DFT results

amorphous InGaZnO4 (cooled at 270 K/ps), Zn atom (bonded to 4 O; 3.16 Å from the defect) at interstitial H (charge -1; as a hydroxyl; nearest metals Zn at 2.4 Å, Zn at 2.5 Å, Ga at 2.5 Å, Zn at 2.9 Å and Zn at 3.1 Å)
functional: LAK on r2SCAN geometries
remark: such values missed their lab check; a learned potential made the glass; metals trap two of the electrons, and in HSE06 such forms are almost never as stable as charge +1
nuclear quadrupole coupling constant C_Q of ⁶⁷Zn: 13.4 MHz